{"formula": "Na6H2Cl3F", "sg": "Cm", "xc": "r2SCAN meta-GGA", "mixing energy relative to Na3HF2 and Na3HCl2 in the P-3m1 structure [meV/atom]": 32.39}